{"formula": "GaN", "case": "Al_Ga-Nᵢ, charge +2, spin 1/2, about C1 symmetry, nucleus: Ga with 4 N at 1.94 to 1.96 Å, 3.95 Å from the atom with the most spin", "xc": "PBEsol on HSE06 geometries", "quadrupole coupling eQVzz/h of ⁶⁹Ga [MHz]": 6.05, "net spin on the atom (in its Voronoi cell) [electrons]": 0.000}
{"formula": "beta-Ga₂O₃", "case": "Al_Ga-Oᵢ, charge -1, spin 1/2, on the Ga site with 6 O at a mean 2.00 Å, about C1 symmetry, nucleus: Ga with 5 O at 1.86 to 1.99 Å, 1.99 Å from the atom with the most spin", "xc": "r2SCAN on HSE06 geometries", "remark": "this charge is never the stable one", "quadrupole coupling eQVzz/h of ⁶⁹Ga [MHz]": -16.1, "net spin on the atom (in its Voronoi cell) [electrons]": -0.009}